PBEsol on HSE06 geometries predicts that the complex formed by the oxygen vacancy and lithium replacing zinc in InGaZnO<sub>4</sub> (P2/m, no. 10) (Ga and Zn ordered in rows, charge 0, spin 1/2, on the O site with 3 In and 1 Zn at a mean 2.12 Å, about Cs symmetry, nucleus: Zn with 4 O at 1.97 to 2.03 Å, 4.85 Å from the atom with the most spin) (remark: this charge is never the stable one) has a quadrupole coupling constant of ⁶⁷Zn of 5.77 MHz and a Voronoi spin population of the atom of 0.007 electrons. hybrid DFT (HSE06) predicts that a vacancy of O next to a vacancy of O in wurtzite ZnO (P63mc) (charge +1, spin 1/2, about C1 symmetry, nucleus: Zn with 3 O at 1.93 Å, 3.3 Å from the atom with the most spin) (remark: this charge is never the stable one) has a quadrupole coupling constant of ⁶⁷Zn of 44.8 MHz, an EFG asymmetry parameter η of 0.02, a Voronoi spin population of the atom of 0.161 electrons, a PAW-sphere s spin population of the atom of 0.016 electrons, a l = 1 component of the spin population in the atom's PAW sphere of 0.025 electrons and an atomic d spin population ρ<sub>d</sub> (PAW sphere) of 0.007 electrons.